Q: What does PBEsol give for a kink in the A-type step on the (111) surface of Co (Fm-3m, #225) (calculated on vicinal (9 7 13) with 8.2 Å wide terraces and a kink–kink distance of 6.1 Å, no reconstruction) (remark: the same calculation in r2SCAN+rVV10 missed its lab check)?
A: The kink formation energy is 182 meV, the mean distance between thermal kinks (estimated at 25 °C for independent kinks) is 150 nm, the mean distance between thermal kinks (estimated at 200 °C for independent kinks) is 11 nm and the mean distance between thermal kinks (estimated at 400 °C for independent kinks) is 3.1 nm.

Q: What does r2SCAN+rVV10 on rescaled PBEsol geometries give for a kink in a ledge lying along [011] on the (100) surface plane of Ir (Fm-3m, #225) (calculated on vicinal (29 -5 3) with 9.8 Å wide terraces and a kink–kink distance of 10.8 Å, no reconstruction) (remark: this method missed its lab check)?
A: The kink formation energy is 280 meV, the mean distance between thermal kinks (estimated at 25 °C for independent kinks) is 7300 nm, the mean distance between thermal kinks (estimated at 200 °C for independent kinks) is 130 nm and the mean distance between thermal kinks (estimated at 400 °C for independent kinks) is 17 nm.